DFT results

Task: estimate the MACE-MPA-0 (machine-learned potential) result for monoclinic RbSe4TeTl (Cm).
Answer: shear modulus (Hill average) 6.46 GPa, Young's modulus (Hill average) 17.03 GPa, Poisson's ratio (Hill average) 0.319, longitudinal speed of sound in a polycrystal 2.145 km/s, transverse speed of sound in a polycrystal 1.106 km/s and elastic Debye temperature 115.0 K

Task: estimate the r2SCAN+D3(BJ) result for trigonal Re2S7SeTa2 (P3m1).
Answer: density 7.561 g/cm³, mean distance to the nearest neighbour 2.435 Å, lattice constant a 3.297 Å, lattice constant c 24.21 Å and mean distance from the Re site to its 6 nearest neighbours 2.422 Å